First-principles data

ωB97M-V//r2SCAN+rVV10 with a CCSD(T) cluster correction run on silanol-terminated alpha-cristobalite SiO2 (101) surface, 4.9 OH nm⁻², all single silanols, etch step (*O)Si(OH)3 + H2O(g) + H2O(g) → *OH + H2O(g) + Si(OH)4(g) (H2O breaking the last Si-O back bond, with a second H2O as the proton's relay; once the site has reacted with 2 H2O), 1.63 nm² surface cell (remark: not checked against measurements) finished: ΔEco-ads of the two molecules prior to reaction (negative means binding) = -1.35 eV, overall reaction energy, separated reactants to separated products = 0.72 eV, E(adsorbed products) − E(separated reactants) = -1.05 eV, total desorption energy of both gaseous products = 1.76 eV
r2SCAN+rVV10 run on Si(111), with one H on each top Si atom, etch step (*Si)2Si(OH)2 + H2O(g) + NH3(g) → (*Si)Si(OH)3 + *SiH + NH3(g) (H2O breaking the Si-Si back bond, with NH3 as the proton's relay; once the site has reacted with 1 H2O), 1.15 nm² cell (remark: not checked against measurements) finished: ΔEco-ads of the two molecules prior to reaction (negative means binding) = -0.98 eV, overall reaction energy, separated reactants to separated products = -0.79 eV, E(adsorbed products) − E(separated reactants) = -1.37 eV, E_des of the gaseous product = 0.58 eV